DFT results

| Compound | Symmetry | Method | Result |
|---|---|---|---|
| garnet Li3Nd3Te2O12 | - | r²SCAN | shear modulus of elasticity 70 GPa; modulus of elasticity in tension 176 GPa |
| dipotassium tetraiodozincate | P21/m | r²SCAN+rVV10 | volume per atom 39.9 Å3/atom |